With PET-MAD-S 1.6 (machine-learned potential), we obtain for Pt5Ag3 in R-3m, No. 166 a VRH shear modulus G of 55.46 GPa, a VRH Young's modulus of 150.9 GPa, a C11 of 313.4 GPa, a C12 of 148.3 GPa, a C13 of 119.9 GPa and a C33 of 244.8 GPa.
Calculations on YHfZr in P3m1 with SevenNet-l3i5 (machine-learned potential) yield a VRH shear modulus G of 18.38 GPa, a VRH Young's modulus of 50.98 GPa, a C11 of 111.6 GPa, a C12 of 60.97 GPa, a C13 of 54.61 GPa and a C33 of 111.2 GPa.
With SevenNet-l3i5 (machine-learned potential), we obtain for Ir3Zn in P4/mmm, No. 123 a VRH shear modulus G of 66.36 GPa, a VRH Young's modulus of 178.1 GPa, a C11 of 368.0 GPa, a C12 of 99.98 GPa, a C13 of 163.8 GPa and a C33 of 181.8 GPa.
Calculations on Na3F2Cl in P-3m1, No. 164 with PBEsol yield a VRH shear modulus G of 23.00 GPa, a VRH Young's modulus of 57.43 GPa, a C11 of 67.40 GPa, a C12 of 24.54 GPa and a C13 of 24.23 GPa.
Calculations on Ba2SrNSb in P4/mmm with PET-MAD-S 1.6+D3(BJ) (machine-learned potential) yield a VRH shear modulus G of 31.97 GPa, a VRH Young's modulus of 78.02 GPa, a C11 of 93.50 GPa, a C12 of 17.11 GPa, a C13 of 25.97 GPa and a C33 of 93.45 GPa.
With PBEsol, we obtain for HfTi2GeC4 in P3m1 a VRH shear modulus G of 55.14 GPa, a VRH Young's modulus of 148.7 GPa, a C11 of 263.6 GPa, a C12 of 132.2 GPa and a C13 of 127.2 GPa.
Calculations on BaScSn in P4/nmm with SevenNet-l3i5 (machine-learned potential) (remark: doubtful: it relaxed to a cell whose proportions differ from the given one's by over 8%) yield a VRH shear modulus G of 12.38 GPa, a VRH Young's modulus of 31.97 GPa, a C11 of 45.93 GPa, a C12 of 14.11 GPa, a C13 of 20.20 GPa and a C33 of 30.75 GPa.
Calculations on CdZn2Se2Te in P3m1, No. 156 with PBEsol yield a VRH shear modulus G of 20.01 GPa, a VRH Young's modulus of 53.32 GPa, a C11 of 80.80 GPa, a C12 of 36.86 GPa, a C13 of 35.44 GPa and a C33 of 102.7 GPa.
Calculations on Ba2Pd3Ga in Pmm2, No. 25 with MACE-MPA-0 (machine-learned potential) yield a VRH shear modulus G of 16.11 GPa, a VRH Young's modulus of 43.31 GPa, a Hill-averaged Poisson ratio of 0.344, a polycrystalline longitudinal sound velocity of 3.172 km/s, a transverse sound velocity v_t of the polycrystalline aggregate of 1.547 km/s and an elastic Debye temperature θ_D of 171.9 K.
Calculations on PbCrF6 in R-3, No. 148 with SevenNet-0 (machine-learned potential) (remark: doubtful: it relaxed to a cell whose proportions differ from the given one's by over 8%) yield a VRH shear modulus G of 11.39 GPa, a VRH Young's modulus of 22.89 GPa, a C11 of 21.29 GPa, a C12 of -8.50 GPa, a C13 of 6.88 GPa and a C33 of 28.12 GPa.
With PET-OMat-S (machine-learned potential), we obtain for K3In2I5 in I4/mmm, No. 139 a VRH shear modulus G of 5.63 GPa, a VRH Young's modulus of 14.44 GPa, a C11 of 18.42 GPa, a C12 of 11.70 GPa, a C13 of 3.15 GPa and a C33 of 26.93 GPa.
With PET-OMAD-S (machine-learned potential), we obtain for La2YAlO6 in R-3 a VRH shear modulus G of 55.15 GPa, a VRH Young's modulus of 146.2 GPa, a C11 of 215.9 GPa, a C12 of 112.8 GPa, a C13 of 98.72 GPa and a C33 of 205.2 GPa.
With PET-OMat-S+D3(BJ) (machine-learned potential), we obtain for Y2Cl2I3Br in P1 a VRH shear modulus G of 4.30 GPa, a VRH Young's modulus of 11.29 GPa, a highest phonon frequency at q = 0 for the cell used in the calculation of 252.7 cm⁻¹, an alloy formation enthalpy from the C2/m parent compounds YClBr2 and YClI2 of 1.705 meV atom⁻¹ and a Hill-averaged Poisson ratio of 0.312.
With MACE-MPA-0 (machine-learned potential), we obtain for Ag2PbSiTe4 in I-42m, No. 121 a VRH shear modulus G of 6.89 GPa, a VRH Young's modulus of 19.20 GPa, a C11 of 53.78 GPa, a C12 of 34.15 GPa, a C13 of 25.73 GPa and a C33 of 26.25 GPa.
Calculations on CaSbN in P2_1/m, No. 11 with r²SCAN yield a VRH shear modulus G of 30.37 GPa, a VRH Young's modulus of 77.62 GPa, a Hill-averaged Poisson ratio of 0.278, a polycrystalline longitudinal sound velocity of 4.588 km/s, a transverse sound velocity v_t of the polycrystalline aggregate of 2.544 km/s and an elastic Debye temperature θ_D of 307.1 K.
With PBEsol, we obtain for RbInC2O6 in R-3, No. 148 a VRH shear modulus G of 21.83 GPa, a VRH Young's modulus of 57.28 GPa, a C11 of 109.2 GPa, a C12 of 36.51 GPa and a C13 of 34.90 GPa.